Simulation summary

crystal; symmetry; case; theory; result
rutile SnO2; P42/mnm; -; r2SCAN+rVV10; reciprocal of the direction-averaged inverse hole effective mass 1.403 m₀
monoclinic C5H8F4N2O; C2/c; biaxially strained by -0.75% in the (001) plane; r2SCAN+rVV10; calculated lowest direct bandgap 4.871 eV